Calculated properties

Calculations on NaCu₂S₂ [I4/mmm, no. 139] with r2SCAN yield an enthalpy of formation of -0.6 eV/atom.
Calculations on RaBaFe₂O₅ [C2, no. 5] with r2SCAN+rVV10 yield an enthalpy of formation of -2.3 eV/atom.